First-principles data

Within DFT-r2SCAN, BaGdAuS$_3$ (barium gadolinium gold sulfide) (Cmcm) is found to have a minimum Au–S interatomic distance of 2.47 Å, a minimum Gd–S interatomic distance of 2.80 Å and a minimum Ba–S interatomic distance of 3.12 Å.
Within r²SCAN+rVV10, SnGeO$_3$ (R$\bar{3}$) is found to have a minimum Ge–O interatomic distance of 1.89 Å and a minimum Sn–O interatomic distance of 2.13 Å.
intermetallic MgHf$_5$Ir$_6$ (Immm) was studied in DFT-r2SCAN, where its reflectivity at 450 nm equals 44 %, its reflectivity at 550 nm equals 45 %, its reflectivity at 633 nm equals 54 % and its reflectivity at 650 nm equals 56 %.
Within r²SCAN+U, Y$_2$NiPdO$_6$ (yttrium nickel palladium oxide) (P2$_1$/c) is found to have a conduction-band effective mass of 5.40 m₀.
YZrGe$_4$ (yttrium zirconium germanide) (Amm2) was studied in DFT-r2SCAN, where its (ρλ)_max (worst transport axis) equals 58.6 ×10⁻¹⁶ Ω m².
intermetallic Sr$_3$Pd$_2$Al$_3$ (Pnma) was studied in DFT-r2SCAN, where its Bader partial charge averaged over Sr sites equals 1.29 e, its Bader partial charge averaged over Pd sites equals -2.27 e and its Bader partial charge averaged over Al sites equals 0.23 e.
Within r²SCAN+U, NiCoGeO$_4$ (P4$_1$22) is found to have a per-atom electron population of the occupied Ni(3d) states of 8.2, an occupied Ni 3d band centre relative to the VBM of -2.72 eV, a per-atom electron population of the occupied Co(3d) states of 7.2, an occupied Co 3d band centre relative to the VBM of -2.81 eV, a per-atom electron population of the occupied Ge(4s) states of 0.6 and an occupied Ge 4s band centre relative to the VBM of -8.48 eV.
Within DFT-r2SCAN, FrLiLa$_2$O$_4$ (francium lithium lanthanum oxide) (Cmcm) is found to have an E$_{hull}$ of 0.0 meV per atom, a density of 6.57 g/cc and a formation energy with SOC of -2.898 eV per atom.